{"formula": "Hf₃TaN₄", "sg": "P4/mmm", "case": "cell parameters taken from Hf₃ZrN₄", "xc": "WC", "near-Fermi-level density of states (DOS, window half-width ≈ 0.2 eV) [states/eV per atom]": 0.311}